Calculated properties

compound  case  theory  remark  result
amorphous phase of InGaZnO4 (270 K/ps quench)  O atom (bonded to 1 In, 1 Ga and 2 Zn; 2.41 Å from the defect) at an O vacancy (charge +2; the missing O was bonded to 2 In and 2 Zn; nearest metals Zn at 1.6 Å, Zn at 1.9 Å, In at 2.5 Å, In at 2.6 Å and Ga at 3.0 Å)  HSE06 on r2SCAN geometries  such values missed their lab check; a learned potential made the glass; includes a lasting rearrangement of the glass  ¹⁷O quadrupolar coupling constant C_Q -1.76 MHz
amorphous Ga-Zn-O with Ga:Zn = 1:5  O atom (bonded to 1 Ga and 3 Zn; 2.85 Å from the defect) at interstitial H (charge +1; as a hydroxyl; nearest metals Zn at 2.4 Å, Zn at 2.4 Å, Zn at 2.6 Å, Zn at 2.8 Å and Zn at 2.8 Å)  LAK on r2SCAN geometries  such values missed their lab check; a learned potential made the glass; includes a lasting rearrangement of the glass  ¹⁷O quadrupolar coupling constant C_Q -2.16 MHz
amorphous In-Ga-Zn oxide (In:Ga:Zn = 3:1:2)  O atom (bonded to 2 In, 1 Ga and 1 Zn; to 2 In and 1 Ga without the defect; 2.41 Å from the defect) at an O vacancy holding one H (charge -1; as H on metal; the missing O was bonded to 2 In, 1 Ga and 1 Zn; nearest metals Ga at 1.9 Å, Zn at 1.9 Å, In at 2.1 Å, In at 2.3 Å and In at 3.7 Å)  DFT-r2SCAN  such values missed their lab check; a learned potential made the glass; metals trap two of the electrons, and in HSE06 such forms are almost never as stable as charge +1  ¹⁷O quadrupolar coupling constant C_Q 3.89 MHz; η (EFG) 0.60
a-InGaZnO (In:Ga:Zn = 4:2:3)  O atom (bonded to 2 In and 2 Zn; 2.91 Å from the defect) at an O vacancy (charge 0; the missing O was bonded to 1 In, 1 Ga and 1 Zn; nearest metals Ga at 1.6 Å, Zn at 1.7 Å, In at 2.3 Å, In at 3.0 Å and Zn at 3.1 Å)  HSE06 on r2SCAN geometries  such values missed their lab check; a learned potential made the glass  ¹⁷O quadrupolar coupling constant C_Q 3.29 MHz
amorphous In2O3  O atom (bonded to 4 In; 3.70 Å from the defect) at an O vacancy (charge 0; the missing O was bonded to 4 In; nearest metals In at 2.0 Å, In at 2.0 Å, In at 2.4 Å, In at 2.7 Å and In at 4.0 Å)  LAK on r2SCAN geometries  such values missed their lab check; a learned potential made the glass; it may ionize in a larger cell  ¹⁷O quadrupolar coupling constant C_Q -1.64 MHz
a-InGaZnO (In:Ga:Zn = 2:2:1)  O atom (bonded to 1 In, 1 Ga and 2 Zn; 3.15 Å from the defect) at interstitial H (charge +1; as a hydroxyl; nearest metals Ga at 2.3 Å, Zn at 2.5 Å, Zn at 2.9 Å, In at 3.0 Å and In at 3.1 Å)  DFT-r2SCAN  such values missed their lab check; a learned potential made the glass  ¹⁷O quadrupolar coupling constant C_Q 1.31 MHz; η (EFG) 0.33
amorphous In-Zn oxide (In:Zn = 1:5)  O atom (bonded to 4 Zn at 1.91 to 2.34 Å), defect-free, quenched sample 2  LAK on r2SCAN geometries  such values missed their lab check; a learned potential made the glass  ¹⁷O quadrupolar coupling constant C_Q 2.76 MHz
amorphous In-Ga-Zn oxide (In:Ga:Zn = 2:1:1)  O atom (bonded to 2 In and 2 Zn; 3.81 Å from the defect) at interstitial H (charge +1; as a hydroxyl; nearest metals Zn at 2.5 Å, In at 2.6 Å, In at 2.7 Å, In at 2.9 Å and In at 3.2 Å)  HSE06 on r2SCAN geometries  such values missed their lab check; a learned potential made the glass  ¹⁷O quadrupolar coupling constant C_Q 2.58 MHz
amorphous In-Zn-O with In:Zn = 1:3  O atom (bonded to 2 In and 2 Zn at 1.99 to 2.30 Å), pristine structure from quench run 4  DFT-r2SCAN  such values missed their lab check; a learned potential made the glass  ¹⁷O quadrupolar coupling constant C_Q 1.89 MHz; η (EFG) 0.41
amorphous In-Ga-O with In:Ga = 1:1  O atom (bonded to 2 In and 1 Ga at 1.86 to 2.22 Å), pristine structure from quench run 2  DFT-r2SCAN  such values missed their lab check; a learned potential made the glass  ¹⁷O quadrupolar coupling constant C_Q 5.22 MHz; η (EFG) 0.12
a-InGaZnO (In:Ga:Zn = 2:1:3)  O atom (bonded to 3 In and 1 Zn; 3.76 Å from the defect) at interstitial H (charge -1; as a hydroxyl; nearest metals Zn at 2.5 Å, Zn at 2.5 Å, Zn at 2.6 Å, In at 2.7 Å and In at 2.7 Å)  LAK on r2SCAN geometries  such values missed their lab check; a learned potential made the glass; metals trap two of the electrons, and in HSE06 such forms are almost never as stable as charge +1; includes a lasting rearrangement of the glass; the sign means little, as η is near 1  ¹⁷O quadrupolar coupling constant C_Q -2.49 MHz
amorphous In-Ga-Zn oxide (In:Ga:Zn = 1:1:4)  O atom (bonded to 4 Zn; 3.66 Å from the defect) at an O vacancy holding two H (charge +2; as one H on metal and a hydroxyl; the missing O was bonded to 4 Zn; nearest metals Zn at 2.0 Å, Zn at 2.3 Å, Zn at 2.3 Å, Zn at 2.3 Å and Zn at 3.5 Å)  HSE06 on r2SCAN geometries  such values missed their lab check; a learned potential made the glass  ¹⁷O quadrupolar coupling constant C_Q 1.85 MHz